HSE06 run on monoclinic Y2Sc3InN6 (#5), neutral missing Sc atom (v_Sc) (site 2 of 3), 36-atom cell, chemical potentials of the pure elements (remark: doubtful: it includes the strain energy of another functional's geometry) finished: defect formation energy = 10.52 eV